## CaMnC in P4_2/nnm
r²SCAN results
highest magnetic moment on any atom: 2.97 Bohr magnetons
magnetization: 0.00 T
magnitude of the spin polarization at the Fermi level: 0.00 %
lowest energy among non-FM spin configurations, referenced to FM: -130 meV per magnetic atom